Calculated properties

Si(CH₃)(OH)₂–OSiH₃ + F⁻(aq) (Si–O cleavage, low-k OSG cluster model), 3 further explicit waters, etchant at 1 mol/L, associative path
functional: ωB97M-V/C-PCM//B3LYP-D4
remark: this method missed its lab check
ΔG of the reactant complex vs. separated reactants (25 °C): 13.5 kJ/mol
G(TS1) − G(separated reactants) for Si–F formation at 25 °C: 54.7 kJ/mol
ΔGIM relative to the sum of the isolated reactants (adduct intermediate, T = 25 °C): 38.5 kJ/mol
Gibbs energy at 25 °C of the second transition state, where the silicon–oxygen bond breaks, referenced to infinitely separated reactants: 60.1 kJ/mol
Gibbs free energy change from the separated reactants to the product complex at 25 °C: 27.0 kJ/mol

molybdenum (Mo) (Im3̄m), free-standing (110) nanofilm (thickness 2.23 nm), 10 atomic layers
functional: PBEsol on rescaled r2SCAN geometries
remark: not checked against measurements
energy per atom relative to the bulk crystal at 0 K: 0.272 eV per atom
effective surface energy γ_eff at 0 K (excess energy per nominal area): 3.15 J/m2